{"formula": "surface reaction SiIOH_ads → OH_ads + SiI_ads on tetragonal MoSi2(112), Si termination", "xc": "rev-vdW-DF2", "stretched O-Si bond length in the TS geometry (bond breaking) [Å]": 1.77, "TS imaginary mode frequency with a frozen slab (absolute value) [cm-1]": 114, "net QTAIM charge on the adsorbate in the transition state [e]": -0.30, "ZPE(TS) − ZPE(reactant state) [eV]": -0.02}
{"formula": "the reaction SiOCH3* → CH3O* + Si* on Si-terminated ZrSi2(021) (axes c < a < b)", "xc": "rev-vdW-DF2", "stretched O-Si bond length in the TS geometry (bond breaking) [Å]": 2.22, "TS imaginary mode frequency with a frozen slab (absolute value) [cm-1]": 280, "net QTAIM charge on the adsorbate in the transition state [e]": -0.48, "ZPE(TS) − ZPE(reactant state) [eV]": -0.03}